Computed values

amorphous In-Ga-Zn oxide (In:Ga:Zn = 2:1:3), Zn atom (bonded to 4 O; 3.58 Å from the defect) at interstitial H (charge +1; as a hydroxyl; nearest metals Ga at 2.4 Å, In at 2.6 Å, In at 2.7 Å, In at 2.8 Å and In at 3.1 Å) by HSE06 on r²SCAN geometries (remark: such values missed their lab check; a learned potential made the glass) => ⁶⁷Zn quadrupole coupling C_Q (eQV_zz/h) -33.2 MHz